Simulation summary

## 0.25 ML O(hcp)/Ru(0001) in the (2×2) phase, reaction HfCl4 → HfCl3* + Cl* at a full inhibitor layer of aniline (bound by aniline → C6H6N* + ½ H2; 4.0 per nm²), 1.76 nm² cell
r2SCAN+rVV10 results
remark: an inhibitor lifts off the surface, over an unknown barrier; includes a rearrangement of the surface; the inhibitors move aside, over an unknown barrier
reacting Hf–Cl bond distance at the saddle point: 2.65 angstrom
reacting Hf–O bond distance at the saddle point: 2.04 angstrom
reacting Cl–Ru bond distance at the saddle point: 2.74 angstrom

## clean (100) surface of TiN, Mo(CO)6 adsorbed on a full inhibitor layer of ethanol (bound by EtOH → C2H5O* + ½ H2; 6.7 per nm²), 1.78 nm² cell
optB88-vdW//r2SCAN+rVV10 results
remark: not checked against measurements; its electronic state is in doubt
molecular ΔE_ads (negative for binding): -0.44 eV

## amorphous SiO2 with 4.1 OH per nm², reaction O-H* + MoCl5 → O-MoCl4* + HCl at a full inhibitor layer of (dimethylamino)dimethyl(3,3,3-trifluoropropyl)silane (bound by SiMe2(C2H4CF3)(NMe2) + H* → SiC5H10F3* + C2H7N; 2.1 per nm²), 1.45 nm² cell
rev-vdW-DF2//r2SCAN+rVV10 results
remark: not checked against measurements; an unconfirmed saddle; one patch of a glass that a learned potential made; the slab has a lower form
ΔE_TS (vs. separated reactants): 0.70 eV
activation energy from the adsorbed state: 1.20 eV
TS energy on the inhibited surface relative to that on the uninhibited surface, each at its best site: 1.01 eV

## OH-terminated amorphous HfO2 (6.7 OH nm⁻²), tetrakis(dimethylamido)hafnium adsorbed on a full inhibitor layer of (3-aminopropyl)triethoxysilane (bound by APTES + H* → SiC7H18NO2* + C2H6O; 1.7 per nm²), 1.19 nm² cell, gas at 10 Pa
transition-state theory on HSE06-D3(BJ)//r2SCAN+rVV10 results
remark: not checked against measurements; one patch of a glass that a learned potential made; with estimated vibrations
log10 of the equilibrium fractional coverage of the molecular (non-dissociated) precursor state at 250 °C, ignoring its reactions: -6.8

## bare W(110), reaction MoF6 → MoF5* + F* at a full inhibitor layer of butylphosphonic acid (bound by BuPO3H2 → PC4H10O3* + ½ H2; 5.4 per nm²), 1.48 nm² cell, gas at 10 Pa
transition-state theory on r2SCAN+rVV10 results
remark: not checked against measurements; each molecule is taken to wait as the bound ion; from a constrained structure, not a true saddle; the adsorbed precursor is ionized, so this holds only at about one per cell; the inhibitors move aside, over an unknown barrier; the top may be a constrained point on the way into the layer; with estimated vibrations
log10 of the prefactor of the reaction from the adsorbed state in s⁻¹ at 400 °C: 12.0
log10 of the rate constant from the adsorbed state in s⁻¹ at 400 °C: 0.7

## a-Si3N4 surface bearing 4.3 NH2 groups and 4.3 NH groups per nm², reaction NH2* + APTES → C9H22NO3Si* + NH3 (APTES = (3-aminopropyl)triethoxysilane), 1.16 nm² cell, gas at 10 Pa
transition-state theory on optB88-vdW//r2SCAN+rVV10 results
remark: r2SCAN+rVV10 missed its lab check on sticking probabilities; a higher saddle may lie on the way; crowded by its periodic images; its edge-sharing tetrahedra may be unusually reactive; one patch of a glass that a learned potential made; the slab has a lower form
log10 of the rate constant from the adsorbed state in s⁻¹ at 250 °C: -2.9

## bare Cu(100), MoCl5 adsorbed, 1.01 nm² cell
r2SCAN+rVV10 results
shortest distance from the molecule's Cl to the surface's Cu: 2.28 angstrom
shortest distance from the molecule's Mo to the surface's Cu: 2.75 angstrom
largest Mo-Cl bond stretch on adsorption: 14 %
net Bader charge on the adsorbed molecule: -1.25 e